Calculated properties

monoclinic Al1 In1 Sb6 Tl4 [Cm] | PET-OMAD-S (machine-learned potential) | B0 39 GPa
ilmenite-type MnNiO₃, +3% [11̄00] uniaxial strain | PW91 (remark: not the ground state; doubtful) | average electron effective mass 2.31 m_e